Computed values

bare (0001)-oriented cobalt surface, surface Co atom (bonded to 9 Co, and to Ti of the adsorbate; 0.1 Å below the adsorbate-free surface's top heavy atom) beside the adsorbed product of the step TiCl4 → TiCl3* + Cl*, at a coverage of 1.19/nm² by RPBE ΔSCF on r²SCAN+rVV10 geometries (remark: its lab check passed, but had no case like this; its calibration, in a metal, may not carry over; the product may have lower forms; about the mean of a spin-split line) -> core-level Co 2p3/2 binding energy (from the Fermi level, calibrated to one measured line) 778.51 eV